DFT results

We ran LAK on r²SCAN geometries on an O atom (bonded to 1 In, 2 Ga and 1 Zn; 2.30 Å from the defect) at an O vacancy (charge +2; the missing O was bonded to 1 In, 1 Ga and 1 Zn; nearest metals Ga at 2.0 Å, Zn at 2.3 Å, In at 2.8 Å, Ga at 3.1 Å and Zn at 3.1 Å) in amorphous In-Ga-Zn-O (In:Ga:Zn = 1:4:1) (remark: such values missed their lab check; a learned potential made the glass; includes a lasting rearrangement of the glass) and found that its C_Q (e²qQ/h) of ¹⁷O is 2.36 MHz. We ran LAK on r²SCAN geometries on an O atom (bonded to 1 Ga and 3 Zn; 3.32 Å from the defect) at interstitial H (charge -1; as H on metal; nearest metals Zn at 1.6 Å, Zn at 1.7 Å, Zn at 2.7 Å, Zn at 2.9 Å and Zn at 3.0 Å) in amorphous Ga-Zn oxide (Ga:Zn = 1:5) (remark: such values missed their lab check; a learned potential made the glass; usually not the lowest form at this charge; includes a lasting rearrangement of the glass) and found that its C_Q (e²qQ/h) of ¹⁷O is -2.74 MHz.